Simulation summary

Formula; Case; Theory; Remark; Gibbs energy of the third intermediate relative to the separated reactants (with the bond whole and a new group other than water on the metal, 25 °C) [kJ/mol]; Gibbs energy of the fourth transition state relative to the separated reactants (Ti-O breaks, 25 °C) [kJ/mol]; Gibbs energy of the product complex relative to the separated reactants (25 °C) [kJ/mol]
cleavage of the Ti–O bond by H2O2 (O–O bond retained) in water for the Ti(OH)2F-OTi(OH)3 cluster model of TiO2; 3 further explicit waters, etchant at 1 mol/L, a path on which the metal first binds the new group; PBE0-D3(BJ)/SMD//B3LYP-D4; "this method missed its lab check; includes the metal's uptake of water; the metal may hold too few waters; forms with a further bridge, which can be much lower, were left out"; -27.9; 0.6; -4.2